First-principles data

Calculations on a shorted capacitor of polar (Pca21) Hf0.5Zr0.5O2 (001) on Ti-ended TiN(111) and under Al(111) (8 cation planes thick, ordered alloy, rock-salt TiN and fcc Al strained to fit the film, abrupt single-domain model, polarization counted from cubic fluorite) with LDA on r2SCAN+rVV10 geometries (remark: not checked against measurements; the top electrode is strained by up to 6.9%; an electrode reconstructed; such voltages were far off in lab checks, mostly with the wrong sign) yield a built-in potential at zero displacement field (top minus bottom electron barrier) of 0.68 V.